Relaxed structures from a DFT study of As substituting for Si at the coincidence interface of Pnma NiSi(010) with Ta-terminated WC-type TaN(0001)

They can include metastable forms and reference structures, such as a clean host or a free molecule. Learned potentials proposed many of the starting structures, and made any amorphous part.

A periodic cell (AsN57Ni72Si71Ta76), relaxed in r2SCAN with the first 58 atoms held:
277
Lattice="5.1101 5.5699 0 -15.3303 11.1397 0 -0.7997 1.3897 23.2833" pbc="T T T"
Ni -5.706 10.782 0.133
Si 3.203 4.311 0.188
Ni 1.537 6.147 0.25
Si -11.714 9.911 0.244
Ni -13.407 11.469 0.21
Si -9.02 13.521 0.212
Ni -1.057 0.913 0.331
Si 0.641 2.353 0.281
Si -1.726 4.547 0.31
Si -9.802 7.371 0.289
Si -7.123 8.72 0.261
Ni -8.191 11.133 0.304
Ni -10.764 12.067 0.304
Ni -5.947 6.6 0.428
Ni -0.877 6.773 0.406
Si -4.217 8.342 0.368
Si -1.801 9.191 0.352
Ni -3.2 11.145 0.428
Ni -3.438 6.082 0.469
Si 0.846 8.458 0.471
N -1.903 2.437 19.924
N 2.139 5.364 19.903
N 0.242 7.666 19.917
N -12.416 11.509 19.925
N -9.488 11.824 19.906
N -6.497 12.125 19.926
N -14.309 13.854 19.919
N -11.359 14.149 19.904
N -8.415 14.457 19.9
N -10.294 16.795 19.917
N -3.801 4.75 19.964
N -0.84 5.051 19.951
N -5.695 7.109 19.98
N -2.747 7.384 19.996
N -10.554 9.184 19.959
N -7.588 9.476 19.951
N -4.634 9.766 19.971
N -1.7 10.045 20.001
N -3.565 12.411 19.983
Ta 1.862 7.042 21.324
Ta -7.904 11.197 21.326
Ta -9.766 13.466 21.331
Ta -0.34 1.745 21.382
Ta 0.819 4.392 21.363
Ta -4.139 6.348 21.449
Ta -1.116 6.737 21.421
Ta -5.986 8.781 21.414
Ta -0.087 9.301 21.376
Ta -4.951 11.445 21.409
Ta -12.706 13.131 21.354
Ta -6.839 13.784 21.362
Ta -11.604 15.769 21.408
Ta -8.736 16.132 21.385
Ta -2.147 4.115 21.474
Ta -7.13 6.185 21.466
Ta -8.928 8.512 21.467
Ta -3.072 9.076 21.471
Ta -10.824 10.837 21.452
Ni -10.799 14.22 1.743
Si -9.954 16.369 1.747
Si -7.12 12.451 1.807
Si -12.505 12.714 1.826
Ni -0.778 3.149 1.948
Ni 1.776 3.717 1.89
Si 0.141 5.344 1.931
Si 2.615 7.218 1.95
Si -9.841 10.746 1.914
Ni -8.216 14.823 1.86
Ni -10.762 8.617 1.97
Ni -3.253 3.899 2.142
Si -4.981 5.384 2.104
Si -7.452 6.953 2.128
Ni -5.748 8.598 2.129
Si -2.355 7.154 2.158
Ni -0.655 8.701 2.224
Ni -8.219 9.198 2.2
Si -4.843 10.784 2.186
Ni -3.185 9.301 2.259
Ni -0.762 0.94 3.441
Si 3.482 4.311 3.447
Si 0.93 2.442 3.544
Ni -13.492 11.396 3.501
Ni -10.899 12.093 3.483
Si -9.213 13.589 3.491
Ni 1.796 5.867 3.616
Si -11.781 9.896 3.567
Ni -8.34 11.404 3.625
Si -1.6 4.419 3.696
Si -9.283 7.974 3.732
Ni -3.317 5.885 3.81
Ni -0.734 6.573 3.754
Si 0.953 8.085 3.781
Si -6.683 9.843 3.808
Ni -5.841 12.052 3.768
Ni -5.866 6.535 3.886
Si -4.207 8.058 3.865
Si -1.593 9.929 3.875
Ni -3.305 11.381 3.867
Si -12.526 12.687 5.134
Ni -10.857 14.205 5.149
Si -10.011 16.387 5.118
Ni -0.621 3.081 5.226
Ni 1.936 3.73 5.225
Si 2.823 7.138 5.233
Si -10.004 10.811 5.212
Ni -8.316 14.867 5.193
Si 0.272 5.27 5.335
Ni -10.891 8.621 5.325
Si -7.472 12.69 5.306
Ni -3.168 3.767 5.417
Ni -8.34 9.279 5.375
Si -4.881 5.258 5.513
Si -7.467 7.102 5.525
Si -2.317 7.143 5.458
Ni -0.625 8.65 5.495
Ni -3.215 9.294 5.536
Si -4.929 10.788 5.49
Ni -5.781 8.617 5.568
Ni -0.69 0.967 6.821
Ni -13.514 11.398 6.758
Si 0.91 2.533 6.905
Ni 1.92 5.867 6.927
Ni -8.481 11.418 6.939
Ni -10.964 12.08 6.857
Si -9.312 13.646 6.875
Si -11.781 15.451 6.868
Si -1.478 4.371 6.982
Ni -0.63 6.549 7.045
Si -9.372 7.996 7.045
Si -11.829 9.875 6.952
Ni -3.227 5.829 7.107
Si 1.052 8.059 7.109
Ni -5.949 12.087 7.091
Ni -5.847 6.504 7.203
Si -4.152 8.025 7.239
Si -6.841 9.881 7.167
Si -1.602 9.867 7.227
Ni -3.325 11.359 7.156
Si -10.015 16.439 8.447
As -12.535 12.622 8.525
Ni -8.337 14.932 8.53
Ni 1.982 3.728 8.552
Si 2.992 7.087 8.596
Si -10.023 10.857 8.601
Si -7.662 12.727 8.622
Ni -10.841 14.241 8.605
Ni -0.49 3.251 8.665
Ni -3.01 3.754 8.692
Si 0.498 5.415 8.74
Si -2.203 7.027 8.73
Ni -8.461 9.176 8.695
Si -4.808 5.222 8.817
Si -7.524 7.084 8.834
Ni -11.025 8.626 8.777
Ni -5.844 8.622 8.809
Ni -0.503 8.588 8.809
Si -4.965 10.872 8.754
Ni -3.216 9.284 8.901
Ni -13.646 11.478 10.2
Ni -3.204 5.646 10.427
Ni 2.287 5.639 10.413
Ni -5.87 6.535 10.436
Ni -11.091 12.104 10.383
Si 0.821 2.662 10.52
Si -1.109 4.72 10.535
Si -9.767 7.653 10.504
Si -12.06 9.904 10.523
Ni -6.499 11.967 10.51
Si -12.106 14.621 10.514
Si -9.492 14.719 10.488
Ni -1.759 2.476 10.646
Si 4.506 6.026 10.594
Ni 0.121 6.697 10.594
Si -4.239 7.956 10.593
Si -7.321 9.698 10.615
Si -1.46 9.99 10.62
Ni -3.21 11.49 10.573
Si -8.821 12.171 10.645
Si 1.151 8.787 10.665
Ni -9.72 9.925 10.702
Ni -2.038 7.849 10.78
Ni -5.061 9.976 10.761
Ta -12.733 13.189 12.63
Ta 0.715 4.414 12.661
Ta 1.794 6.998 12.705
Ta -13.8 10.53 12.692
Ta -9.749 13.483 12.727
Ta -6.708 13.804 12.663
Ta -11.652 15.845 12.741
Ta -0.356 1.77 12.798
Ta -2.309 4.087 12.768
Ta -7.029 6.114 12.787
Ta -4.103 6.427 12.777
Ta -1.197 6.638 12.784
Ta -8.821 8.51 12.777
Ta -5.965 8.75 12.773
Ta -3.073 9.159 12.754
Ta -0.126 9.328 12.781
Ta -10.8 10.908 12.766
Ta -7.834 11.163 12.783
Ta -4.903 11.482 12.77
N -1.95 2.416 14.199
N 1.021 2.735 14.174
N -3.859 4.763 14.238
N -0.884 5.037 14.21
N 2.089 5.362 14.168
N -8.638 6.833 14.237
N -5.689 7.108 14.246
N -2.77 7.417 14.217
N 0.186 7.669 14.202
N -10.508 9.188 14.181
N -7.538 9.474 14.239
N -4.643 9.775 14.222
N -1.696 10.051 14.246
N -12.426 11.515 14.158
N -9.438 11.821 14.213
N -6.477 12.128 14.205
N -11.366 14.156 14.158
N -8.36 14.46 14.161
N -10.268 16.796 14.191
Ta -0.329 1.742 15.622
Ta -2.225 4.076 15.639
Ta 0.743 4.377 15.597
Ta -1.151 6.715 15.644
Ta 1.813 7.013 15.612
Ta -8.922 8.497 15.646
Ta -10.81 10.841 15.62
Ta -7.844 11.141 15.637
Ta -4.892 11.429 15.65
Ta -12.7 13.179 15.586
Ta -9.735 13.48 15.605
Ta -6.769 13.78 15.602
Ta -11.626 15.813 15.605
Ta -8.661 16.114 15.598
Ta -7.054 6.143 15.671
Ta -4.102 6.427 15.661
Ta -5.972 8.785 15.66
Ta -3.028 9.07 15.658
Ta -0.074 9.352 15.652
N 2.095 5.352 17.044
N -12.425 11.519 17.045
N -14.306 13.864 17.045
N -11.352 14.155 17.037
N -8.387 14.457 17.042
N -10.272 16.79 17.049
N -1.939 2.426 17.064
N -3.827 4.763 17.096
N -0.866 5.056 17.075
N -5.704 7.115 17.111
N -2.754 7.406 17.104
N 0.206 7.696 17.078
N -10.541 9.181 17.066
N -7.58 9.471 17.088
N -4.624 9.76 17.101
N -1.676 10.044 17.11
N -9.466 11.816 17.057
N -6.501 12.119 17.069
N -3.547 12.405 17.102
Ta -0.326 1.745 18.497
Ta -2.207 4.084 18.534
Ta 0.754 4.379 18.497
Ta -1.137 6.716 18.531
Ta 1.831 7.016 18.49
Ta -8.934 8.497 18.541
Ta -5.977 8.78 18.544
Ta -0.061 9.354 18.533
Ta -10.821 10.835 18.515
Ta -7.859 11.133 18.502
Ta -4.9 11.426 18.535
Ta -12.702 13.177 18.483
Ta -9.747 13.477 18.478
Ta -6.783 13.777 18.503
Ta -11.625 15.815 18.491
Ta -8.666 16.112 18.493
Ta -7.055 6.139 18.562
Ta -4.095 6.424 18.556
Ta -3.02 9.065 18.561

A periodic cell (AsN57Ni72Si71Ta76), relaxed in r2SCAN with the first 58 atoms held:
277
Lattice="5.1101 5.5699 0 -15.3303 11.1397 0 -0.7997 1.3897 23.2833" pbc="T T T"
Ni -5.706 10.782 0.133
Si 3.203 4.311 0.188
Ni 1.537 6.147 0.25
Si -11.714 9.911 0.244
Ni -13.407 11.469 0.21
Si -9.02 13.521 0.212
Ni -1.057 0.913 0.331
Si 0.641 2.353 0.281
Si -1.726 4.547 0.31
Si -9.802 7.371 0.289
Si -7.123 8.72 0.261
Ni -8.191 11.133 0.304
Ni -10.764 12.067 0.304
Ni -5.947 6.6 0.428
Ni -0.877 6.773 0.406
Si -4.217 8.342 0.368
Si -1.801 9.191 0.352
Ni -3.2 11.145 0.428
Ni -3.438 6.082 0.469
Si 0.846 8.458 0.471
N -1.903 2.437 19.924
N 2.139 5.364 19.903
N 0.242 7.666 19.917
N -12.416 11.509 19.925
N -9.488 11.824 19.906
N -6.497 12.125 19.926
N -14.309 13.854 19.919
N -11.359 14.149 19.904
N -8.415 14.457 19.9
N -10.294 16.795 19.917
N -3.801 4.75 19.964
N -0.84 5.051 19.951
N -5.695 7.109 19.98
N -2.747 7.384 19.996
N -10.554 9.184 19.959
N -7.588 9.476 19.951
N -4.634 9.766 19.971
N -1.7 10.045 20.001
N -3.565 12.411 19.983
Ta 1.862 7.042 21.324
Ta -7.904 11.197 21.326
Ta -9.766 13.466 21.331
Ta -0.34 1.745 21.382
Ta 0.819 4.392 21.363
Ta -4.139 6.348 21.449
Ta -1.116 6.737 21.421
Ta -5.986 8.781 21.414
Ta -0.087 9.301 21.376
Ta -4.951 11.445 21.409
Ta -12.706 13.131 21.354
Ta -6.839 13.784 21.362
Ta -11.604 15.769 21.408
Ta -8.736 16.132 21.385
Ta -2.147 4.115 21.474
Ta -7.13 6.185 21.466
Ta -8.928 8.512 21.467
Ta -3.072 9.076 21.471
Ta -10.824 10.837 21.452
Ni -10.799 14.224 1.747
Si -7.126 12.46 1.812
Si -12.502 12.715 1.826
Si -9.954 16.375 1.753
Ni -0.775 3.148 1.946
Ni 1.78 3.718 1.895
Si 0.143 5.344 1.933
Si -9.838 10.756 1.922
Ni -8.215 14.828 1.859
Si 2.62 7.217 1.952
Ni -10.759 8.623 1.972
Ni -3.247 3.898 2.143
Si -4.976 5.382 2.103
Si -7.445 6.961 2.127
Ni -5.743 8.605 2.127
Si -2.352 7.154 2.159
Ni -0.651 8.7 2.223
Ni -8.213 9.211 2.2
Si -4.835 10.79 2.184
Ni -3.18 9.303 2.258
Ni -0.757 0.944 3.455
Si 0.932 2.445 3.548
Si 3.489 4.319 3.451
Ni -13.488 11.405 3.505
Ni -10.897 12.105 3.493
Si -9.209 13.604 3.5
Ni 1.799 5.87 3.618
Si -11.778 9.91 3.566
Ni -8.335 11.418 3.635
Si -1.592 4.412 3.703
Si -9.272 7.984 3.731
Ni -3.309 5.883 3.811
Ni -0.73 6.572 3.755
Si 0.957 8.085 3.783
Si -6.674 9.856 3.805
Ni -5.83 12.064 3.765
Ni -5.856 6.535 3.883
Si -4.197 8.057 3.861
Si -1.585 9.929 3.873
Ni -3.294 11.387 3.86
Ni -10.855 14.214 5.149
Si -9.998 16.396 5.136
Ni -0.609 3.083 5.246
Ni 1.937 3.735 5.214
Si 2.826 7.14 5.239
Si -10.003 10.833 5.226
Si -12.525 12.689 5.157
Ni -8.306 14.891 5.206
Si 0.277 5.271 5.339
Ni -10.878 8.642 5.318
Si -7.457 12.719 5.298
Ni -3.162 3.767 5.42
Ni -8.33 9.294 5.369
Si -4.874 5.259 5.512
Si -7.455 7.11 5.516
Si -2.309 7.142 5.459
Ni -0.618 8.652 5.498
Ni -3.203 9.295 5.532
Si -4.91 10.788 5.476
Ni -5.767 8.621 5.559
Ni -0.687 0.967 6.82
Ni -13.496 11.438 6.83
Si 0.955 2.511 6.925
Ni 1.923 5.869 6.933
Si -11.807 9.923 6.947
Ni -8.453 11.436 6.916
Ni -10.97 12.121 6.886
Si -9.3 13.655 6.877
Si -11.791 15.435 6.875
Si -1.473 4.374 6.987
Ni -0.623 6.55 7.049
Si -9.349 8.008 7.027
Ni -3.222 5.831 7.107
Si 1.061 8.059 7.113
Ni -5.919 12.092 7.066
Ni -5.842 6.508 7.199
Si -4.145 8.027 7.235
Si -6.816 9.894 7.153
Si -1.598 9.87 7.227
Ni -3.315 11.37 7.152
Si -10.01 16.44 8.444
Si -12.558 12.659 8.547
Ni -8.333 14.931 8.514
Ni 1.991 3.718 8.561
Si 3.01 7.07 8.602
Si -9.975 10.927 8.579
Si -7.61 12.73 8.597
Ni -10.856 14.203 8.582
Ni -0.486 3.246 8.661
Ni -3.004 3.754 8.701
Si 0.495 5.4 8.742
Si -2.198 7.029 8.732
Ni -10.964 8.637 8.7
Ni -8.436 9.203 8.665
Si -4.807 5.221 8.813
Si -7.517 7.099 8.83
Ni -5.833 8.63 8.805
Ni -0.496 8.589 8.81
Si -4.956 10.882 8.752
Ni -3.211 9.287 8.899
Ni -13.632 11.471 10.175
Ni -11.069 12.182 10.336
Ni 2.28 5.622 10.417
Ni -3.221 5.654 10.428
Ni -5.865 6.536 10.434
Si 0.851 2.55 10.467
Si -1.144 4.722 10.514
Si -9.733 7.692 10.478
Ni -6.457 11.973 10.509
Si -12.116 14.575 10.492
Si -9.586 14.702 10.477
Ni -1.736 2.464 10.646
Si 4.507 5.993 10.593
Ni 0.113 6.68 10.586
Si -4.233 7.955 10.592
Si -7.293 9.704 10.605
As -12.043 9.852 10.563
Si -1.466 9.996 10.617
Ni -3.207 11.507 10.571
Si -8.773 12.219 10.634
Si 1.159 8.76 10.664
Ni -9.633 9.999 10.669
Ni -2.032 7.854 10.78
Ni -5.041 9.978 10.76
Ta 0.714 4.401 12.65
Ta -12.74 13.168 12.633
Ta 1.788 6.989 12.701
Ta -13.821 10.531 12.706
Ta -9.755 13.48 12.735
Ta -6.738 13.801 12.674
Ta -11.66 15.825 12.732
Ta -0.362 1.763 12.794
Ta -2.312 4.082 12.762
Ta -7.032 6.117 12.786
Ta -4.105 6.427 12.777
Ta -1.197 6.634 12.78
Ta -8.825 8.515 12.767
Ta -5.966 8.753 12.771
Ta -3.074 9.16 12.753
Ta -0.128 9.329 12.776
Ta -10.803 10.904 12.773
Ta -7.842 11.16 12.779
Ta -4.91 11.489 12.767
N -1.954 2.409 14.194
N 1.013 2.728 14.173
N -3.861 4.762 14.235
N -0.885 5.032 14.204
N 2.08 5.353 14.16
N -8.641 6.834 14.234
N -5.691 7.109 14.245
N -2.771 7.416 14.216
N 0.182 7.667 14.197
N -10.517 9.188 14.182
N -7.541 9.475 14.235
N -4.645 9.777 14.22
N -1.697 10.051 14.244
N -12.433 11.511 14.167
N -9.443 11.816 14.215
N -6.483 12.128 14.209
N -11.373 14.149 14.159
N -8.374 14.457 14.172
N -10.279 16.788 14.189
Ta -0.335 1.738 15.621
Ta -2.228 4.074 15.636
Ta 0.738 4.372 15.592
Ta -1.153 6.713 15.641
Ta 1.809 7.009 15.609
Ta -8.926 8.496 15.643
Ta -0.076 9.351 15.649
Ta -10.815 10.837 15.622
Ta -7.847 11.138 15.637
Ta -4.894 11.429 15.648
Ta -12.707 13.175 15.588
Ta -9.74 13.477 15.609
Ta -6.772 13.778 15.607
Ta -11.633 15.809 15.604
Ta -8.667 16.111 15.603
Ta -7.056 6.143 15.669
Ta -4.104 6.427 15.66
Ta -5.974 8.785 15.658
Ta -3.029 9.07 15.657
N 2.091 5.35 17.042
N -12.429 11.517 17.047
N -14.311 13.862 17.044
N -11.357 14.153 17.038
N -8.391 14.455 17.045
N -10.277 16.787 17.05
N -1.942 2.424 17.061
N -3.829 4.762 17.094
N -0.868 5.055 17.073
N -5.705 7.114 17.11
N -2.755 7.405 17.103
N 0.204 7.695 17.075
N -10.543 9.18 17.068
N -7.582 9.47 17.087
N -4.626 9.76 17.1
N -1.677 10.044 17.109
N -9.469 11.813 17.059
N -6.504 12.117 17.07
N -3.548 12.405 17.101
Ta -0.328 1.744 18.496
Ta -2.208 4.083 18.532
Ta 0.752 4.378 18.496
Ta -1.138 6.715 18.53
Ta 1.829 7.015 18.489
Ta -8.935 8.497 18.54
Ta -5.978 8.779 18.543
Ta -0.062 9.353 18.532
Ta -10.823 10.834 18.516
Ta -7.86 11.132 18.502
Ta -4.901 11.425 18.535
Ta -12.704 13.177 18.484
Ta -9.749 13.476 18.48
Ta -6.784 13.776 18.504
Ta -11.627 15.814 18.491
Ta -8.669 16.111 18.495
Ta -7.056 6.139 18.561
Ta -4.096 6.423 18.555
Ta -3.021 9.065 18.561

A slab (AsN57Ni72Si71Ta76), relaxed in r2SCAN with the first 58 atoms held:
277
Lattice="5.1101 5.5699 0 -15.3303 11.1397 0 0 0 34.4" pbc="T T F"
N -0.074 0.085 13.691
N -1.903 2.437 13.698
N 1.021 2.714 13.693
N -3.801 4.75 13.738
N -0.84 5.051 13.725
N 2.139 5.364 13.677
N 0.242 7.666 13.691
N -10.554 9.184 13.733
N -7.588 9.476 13.725
N -4.634 9.766 13.745
N -12.416 11.509 13.699
N -9.488 11.824 13.68
N -6.497 12.125 13.7
N -11.359 14.149 13.678
N -8.415 14.457 13.674
N -8.675 6.841 13.757
N -5.695 7.109 13.754
N -2.747 7.384 13.77
N -1.7 10.045 13.775
Ta 0.819 4.392 15.137
Ta 1.862 7.042 15.098
Ta -7.904 11.197 15.1
Ta -12.706 13.131 15.128
Ta -9.766 13.466 15.105
Ta -6.839 13.784 15.136
Ta -0.34 1.745 15.156
Ta -2.147 4.115 15.248
Ta 3.726 4.629 15.182
Ta -7.13 6.185 15.24
Ta -4.139 6.348 15.224
Ta -1.116 6.737 15.195
Ta -8.928 8.512 15.241
Ta -5.986 8.781 15.188
Ta -3.072 9.076 15.245
Ta -0.087 9.301 15.15
Ta -13.846 10.562 15.159
Ta -10.824 10.837 15.226
Ta -4.951 11.445 15.183
Si 2.403 5.701 17.246
Ni -6.505 12.171 17.19
Ni 1.123 1.718 17.268
Si -0.159 3.743 17.339
Ni 0.737 7.537 17.307
Si -10.601 8.76 17.346
Si -7.922 10.109 17.319
Si -12.514 11.301 17.301
Si -9.82 14.911 17.269
Ni -1.857 2.303 17.388
Si -2.525 5.937 17.367
Si -5.017 9.732 17.426
Si -2.6 10.581 17.409
Ni -8.991 12.522 17.361
Ni -11.563 13.456 17.361
Si -5.064 4.278 17.529
Ni -9.11 6.964 17.486
Ni -4.237 7.472 17.526
Ni -6.747 7.99 17.485
Ni -1.676 8.162 17.463
As -7.373 9.505 4.582
Ta -0.315 1.75 6.506
Ta -5.16 3.799 6.534
Ta -2.197 4.09 6.522
Ta 0.76 4.386 6.512
Ta 3.72 4.684 6.501
Ta -7.049 6.132 6.542
Ta -4.058 6.423 6.548
Ta -1.111 6.726 6.533
Ta 1.835 7.023 6.515
Ta -8.945 8.446 6.498
Ta -5.903 8.729 6.529
Ta -13.76 10.543 6.504
Ta -10.81 10.836 6.514
Ta -7.865 11.158 6.498
Ta -4.911 11.399 6.524
Ta -12.685 13.181 6.5
Ta -9.729 13.48 6.511
Ta -6.775 13.768 6.528
Ta -2.988 9.064 6.55
N -0.048 0.088 7.972
N -1.932 2.433 7.984
N 1.028 2.725 7.974
N -3.813 4.772 8.008
N -0.856 5.069 7.993
N 2.102 5.364 7.977
N -8.663 6.809 7.995
N -5.69 7.096 8.025
N -2.735 7.408 8.015
N 0.218 7.708 7.998
N -10.544 9.167 7.989
N -7.579 9.452 7.956
N -4.611 9.746 8.019
N -1.664 10.051 8.012
N -12.415 11.516 7.971
N -9.476 11.815 7.985
N -6.5 12.098 7.995
N -11.346 14.16 7.971
N -8.388 14.451 7.978
Ta -0.328 1.748 9.382
Ta -5.171 3.797 9.416
Ta -2.211 4.091 9.404
Ta 0.747 4.386 9.387
Ta 3.705 4.68 9.378
Ta -7.055 6.137 9.424
Ta -4.095 6.431 9.428
Ta -1.136 6.728 9.412
Ta 1.823 7.024 9.39
Ta -8.934 8.483 9.394
Ta -5.975 8.772 9.415
Ta -3.02 9.07 9.43
Ta -13.776 10.542 9.381
Ta -10.818 10.83 9.389
Ta -7.861 11.12 9.385
Ta -4.902 11.414 9.409
Ta -12.7 13.18 9.378
Ta -9.744 13.473 9.382
Ta -6.784 13.761 9.396
N -0.055 0.085 10.827
N -1.932 2.433 10.838
N 1.022 2.724 10.827
N 2.1 5.36 10.827
N -10.542 9.172 10.844
N -7.588 9.459 10.847
N -12.425 11.515 10.83
N -9.471 11.806 10.831
N -6.509 12.101 10.842
N -11.353 14.157 10.822
N -8.393 14.452 10.827
N -3.819 4.77 10.868
N -0.862 5.066 10.853
N -8.662 6.826 10.866
N -5.706 7.113 10.877
N -2.747 7.408 10.88
N 0.212 7.704 10.852
N -4.628 9.753 10.871
N -1.673 10.048 10.881
Ta -0.326 1.747 12.27
Ta -5.168 3.788 12.304
Ta -2.205 4.087 12.306
Ta 0.755 4.382 12.275
Ta 3.706 4.677 12.268
Ta -7.056 6.138 12.329
Ta -4.094 6.426 12.327
Ta -1.135 6.72 12.304
Ta 1.833 7.021 12.265
Ta -8.935 8.492 12.306
Ta -5.978 8.777 12.31
Ta -3.019 9.066 12.332
Ta -13.777 10.54 12.271
Ta -10.822 10.83 12.289
Ta -7.861 11.126 12.268
Ta -4.901 11.421 12.303
Ta -12.702 13.177 12.262
Ta -9.748 13.473 12.255
Ta -6.784 13.771 12.279
Si -0.541 1.045 18.804
Ni 3.724 4.468 18.803
Si 2.023 2.957 18.887
Ni -14.131 10.641 18.928
Si -7.99 13.877 18.905
Si -3.29 3.026 19.005
Ni -1.574 4.525 18.999
Ni 0.98 5.094 18.955
Si -0.65 6.718 18.976
Ni -11.567 10.013 19.033
Si -10.639 12.153 18.992
Ni -4.045 5.283 19.199
Si -5.771 6.781 19.163
Si -8.238 8.364 19.189
Si -3.156 8.558 19.203
Ni -6.545 10.026 19.189
Si -5.641 12.211 19.247
Ni -1.451 10.092 19.282
Ni -9.007 10.619 19.277
Ni -3.988 10.708 19.32
Ni -1.569 2.314 20.513
Si 2.683 5.68 20.521
Ni 1.028 1.643 20.562
Si 0.118 3.817 20.605
Si -12.586 11.296 20.64
Ni -11.713 13.497 20.557
Si -10.023 14.998 20.577
Ni 0.999 7.235 20.671
Ni -9.155 12.82 20.738
Si -4.933 3.873 20.815
Si -2.383 5.786 20.75
Ni -4.092 7.272 20.844
Ni -1.523 7.942 20.788
Si -10.099 9.4 20.791
Ni -6.652 13.49 20.826
Si -7.492 5.776 20.911
Ni -9.21 7.239 20.921
Si -5.001 9.457 20.912
Si -7.472 11.283 20.878
Ni -6.655 7.944 20.955
Si -0.605 1.06 22.202
Si 1.984 2.908 22.226
Ni 3.657 4.443 22.23
Si -3.091 2.913 22.314
Ni -1.422 4.441 22.309
Ni 1.114 5.098 22.282
Ni -14.237 10.714 22.284
Si -10.848 12.261 22.328
Ni -3.943 5.127 22.448
Si -0.535 6.643 22.392
Ni -11.704 10.066 22.426
Ni -9.165 10.723 22.415
Si -8.256 14.123 22.407
Si -5.633 6.614 22.514
Si -3.08 8.53 22.471
Ni -1.393 10.02 22.499
Ni -3.99 10.727 22.537
Si -8.272 8.547 22.558
Ni -6.562 10.05 22.624
Si -5.713 12.263 22.568
Ni 0.977 1.664 23.914
Ni -1.512 2.305 23.92
Si 0.15 3.832 23.963
Si 2.709 5.63 23.962
Ni 1.084 7.226 24.007
Ni -9.264 12.889 24.014
Ni -11.835 13.513 23.971
Si -10.148 15.066 23.999
Si -2.305 5.726 24.059
Ni -3.989 7.218 24.127
Ni -6.593 7.872 24.127
Ni -1.437 7.93 24.103
Si -4.845 9.361 24.132
Si -10.169 9.461 24.116
Si -12.694 11.291 24.095
Si -7.61 11.397 24.116
Si -4.877 3.886 24.154
Si -7.456 5.738 24.189
Ni -9.222 7.254 24.18
Ni -6.721 13.532 24.248
Si -0.669 0.977 25.533
Ni -6.521 9.962 25.466
Si -2.939 2.949 25.595
Ni 1.121 5.068 25.581
Ni -9.194 10.751 25.632
Ni 3.561 4.358 25.713
Ni -1.31 4.536 25.672
Si -8.267 8.639 25.715
Si -3.012 8.582 25.748
Ni -14.293 10.657 25.732
Ni -3.977 10.739 25.73
Si -10.805 12.382 25.657
Si 1.892 2.781 25.76
Ni -3.875 5.139 25.832
Si -0.434 6.682 25.789
Si -5.56 6.679 25.852
Ni -1.301 10.07 25.876
Ni -11.766 10.157 25.86
Si -5.852 12.033 25.914
Si -8.374 14.132 25.859
Ni 1.344 7.204 27.214
Ni -9.266 7.28 27.151
Ni -6.677 8.093 27.201
Ni -6.653 13.55 27.23
Ni -10.283 13.996 27.203
Ni 0.681 1.487 27.287
Ni -4.017 7.419 27.315
Ni -1.425 7.947 27.34
Si 0.097 3.723 27.44
Si -7.436 6.026 27.363
Si -9.93 9.398 27.428
Si -12.63 11.699 27.394
Si -4.753 3.696 27.451
Si -2.311 5.936 27.454
Ni -7.447 10.909 27.506
Si 2.203 5.098 27.59
Si -5.315 9.813 27.555
Ni -2.463 3.756 27.715
Ni -10.416 11.509 27.705
Si -10.645 16.133 27.741
Si -1.558 1.696 27.836
Ni -3.133 9.64 27.796
Si -8.603 12.764 28.006
